First-principles data

We ran DFT (LDA) on anatase TiO2 co-doped with 1 Dy on Ti and 1 F on O sites per 16 formula units (lowest-energy config. found, stress σ = 0, s.g. P1, ideal anatase axes a ≤ b) (remark: not checked against measurements; functionals give different space groups; the cell is polar, so this may be a frozen ferroelectric's response; includes local shifts around the defects) and found that its ionic polarization from formal charges is 2.3 μC/cm².